Compound; Case; Theory; Remark; Result
non-crystalline In–Ga–Zn oxide with [In]:[Ga]:[Zn] = 2:1:1; "O atom (bonded to 2 In and 1 Ga; 2.97 Å from the defect) at an O vacancy holding one H (charge -1; as H on metal; the missing O was bonded to 1 In, 1 Ga and 1 Zn; nearest metals In at 2.2 Å, In at 2.6 Å, Ga at 3.3 Å, Zn at 3.6 Å and Ga at 3.8 Å)"; LAK on r²SCAN geometries; "such values missed their lab check; a learned potential made the glass; it may ionize in a larger cell; metals trap two of the electrons, and in HSE06 such forms are almost never as stable as charge +1; includes a lasting rearrangement of the glass"; C_Q(¹⁷O) 5.26 MHz
amorphous Ga-Zn-O with Ga:Zn = 2:1; "O atom (bonded to 2 Ga and 1 Zn; 2.65 Å from the defect) at interstitial H (charge -1; as H on metal; nearest metals Ga at 1.6 Å, Ga at 2.1 Å, Ga at 2.9 Å, Zn at 3.1 Å and Zn at 3.2 Å)"; LAK on r²SCAN geometries; "such values missed their lab check; a learned potential made the glass; usually not the lowest form at this charge; includes a lasting rearrangement of the glass"; C_Q(¹⁷O) 5.25 MHz
amorphous InGaZnO4 of low density (5.53 g/cm³); "O atom (bonded to 2 In and 1 Ga; 2.13 Å from the defect) at interstitial H (charge +1; as a hydroxyl; nearest metals In at 2.6 Å, In at 2.6 Å, In at 2.7 Å, Ga at 2.8 Å and Ga at 2.8 Å)"; r2SCAN; "such values missed their lab check; a learned potential made the glass; includes a lasting rearrangement of the glass"; "C_Q(¹⁷O) 5.48 MHz; η_Q 0.09"
am-Ga2O3; "O atom (bonded to 3 Ga; 2.54 Å from the defect) at an O vacancy holding two H (charge +2; as one H on metal and a hydroxyl; the missing O was bonded to 3 Ga; nearest metals Ga at 1.8 Å, Ga at 1.9 Å, Ga at 2.2 Å, Ga at 2.8 Å and Ga at 2.9 Å)"; LAK on r²SCAN geometries; "such values missed their lab check; a learned potential made the glass"; C_Q(¹⁷O) 6.18 MHz
amorphous Ga-Zn-O with Ga:Zn = 1:5; "O atom (bonded to 4 Zn; 3.51 Å from the defect) at an O vacancy (charge +2; the missing O was bonded to 1 Ga and 3 Zn; nearest metals Zn at 2.1 Å, Zn at 2.2 Å, Zn at 2.3 Å, Ga at 2.4 Å and Zn at 3.5 Å)"; HSE06 on r²SCAN geometries; "such values missed their lab check; a learned potential made the glass; includes a lasting rearrangement of the glass"; C_Q(¹⁷O) -2.94 MHz
non-crystalline In–Ga–Zn oxide with [In]:[Ga]:[Zn] = 1:3:6; O atom (bonded to 2 Ga and 2 Zn at 1.87 to 2.15 Å), pristine structure from quench run 2; r2SCAN; "such values missed their lab check; a learned potential made the glass"; "C_Q(¹⁷O) -2.50 MHz; η_Q 0.69"
amorphous In-Zn-O with In:Zn = 1:1; "O atom (bonded to 1 In and 3 Zn; 3.32 Å from the defect) at interstitial H (charge -1; as H on metal; nearest metals In at 1.8 Å, Zn at 2.3 Å, Zn at 2.7 Å, Zn at 2.9 Å and Zn at 3.0 Å)"; LAK on r²SCAN geometries; "such values missed their lab check; a learned potential made the glass; usually not the lowest form at this charge; includes a lasting rearrangement of the glass"; C_Q(¹⁷O) 2.44 MHz
amorphous In-Zn oxide (In:Zn = 1:5); O atom (bonded to 1 In and 3 Zn at 1.91 to 2.25 Å), defect-free, quenched sample 1; r²SCAN with semicore states; "such values missed their lab check; a learned potential made the glass"; C_Q(¹⁷O) 2.60 MHz
non-crystalline In–Ga–Zn oxide with [In]:[Ga]:[Zn] = 4:2:3; "O atom (bonded to 2 In, 1 Ga and 1 Zn; 2.86 Å from the defect) at an O vacancy holding two H (charge +2; as one H on metal and a hydroxyl; the missing O was bonded to 1 In, 1 Ga and 2 Zn; nearest metals Ga at 1.8 Å, Zn at 2.1 Å, In at 2.5 Å, Zn at 2.9 Å and Zn at 3.5 Å)"; HSE06 on r²SCAN geometries; "such values missed their lab check; a learned potential made the glass; the sign means little, as η is near 1"; C_Q(¹⁷O) 3.04 MHz
non-crystalline In–Ga–Zn oxide with [In]:[Ga]:[Zn] = 2:2:1; "O atom (bonded to 1 In, 1 Ga and 1 Zn; to 1 In and 2 Ga without the defect; 3.33 Å from the defect) at interstitial H (charge -1; as a hydroxyl; nearest metals Zn at 2.5 Å, In at 2.7 Å, Zn at 2.7 Å, In at 3.0 Å and Ga at 3.1 Å)"; LAK on r²SCAN geometries; "such values missed their lab check; a learned potential made the glass; metals trap two of the electrons, and in HSE06 such forms are almost never as stable as charge +1"; C_Q(¹⁷O) -2.92 MHz
non-crystalline In–Ga–Zn oxide with [In]:[Ga]:[Zn] = 3:1:1; O atom (bonded to 3 In and 1 Zn at 1.90 to 2.26 Å), pristine structure from quench run 2; HSE06 on r²SCAN geometries; "such values missed their lab check; a learned potential made the glass"; C_Q(¹⁷O) -1.63 MHz
am-In2O3; O atom (bonded to 4 In at 2.09 to 2.25 Å), pristine structure from quench run 4; HSE06 on r²SCAN geometries; "such values missed their lab check; a learned potential made the glass"; C_Q(¹⁷O) -2.74 MHz
amorphous In-Ga-O with In:Ga = 3:1; O atom (bonded to 2 In and 2 Ga at 1.99 to 2.22 Å), pristine structure from quench run 1; LAK on r²SCAN geometries; "such values missed their lab check; a learned potential made the glass"; C_Q(¹⁷O) 2.04 MHz
non-crystalline In–Ga–Zn oxide with [In]:[Ga]:[Zn] = 3:1:2; "O atom (bonded to 3 In; 2.68 Å from the defect) at interstitial H (charge -1; as H on metal; nearest metals Ga at 1.6 Å, In at 2.2 Å, Zn at 3.2 Å, Zn at 3.3 Å and Zn at 3.3 Å)"; HSE06 on r²SCAN geometries; "such values missed their lab check; a learned potential made the glass; usually not the lowest form at this charge"; C_Q(¹⁷O) 5.60 MHz
amorphous In-Ga-O with In:Ga = 1:1; "O atom (bonded to 1 In and 2 Ga; 1.78 Å from the defect) at interstitial H (charge +1; as a hydroxyl; nearest metals In at 2.6 Å, In at 2.7 Å, Ga at 2.8 Å, In at 2.8 Å and Ga at 2.9 Å)"; r2SCAN; "such values missed their lab check; a learned potential made the glass"; "C_Q(¹⁷O) 4.23 MHz; η_Q 0.88"
non-crystalline In–Ga–Zn oxide with [In]:[Ga]:[Zn] = 4:1:1; "O atom (bonded to 4 In; 2.22 Å from the defect) at an O vacancy (charge 0; the missing O was bonded to 4 In; nearest metals In at 1.7 Å, In at 1.9 Å, In at 2.4 Å, In at 2.7 Å and In at 3.5 Å)"; r2SCAN; "such values missed their lab check; a learned potential made the glass; the sign means little, as η is near 1"; "C_Q(¹⁷O) 1.74 MHz; η_Q 0.98"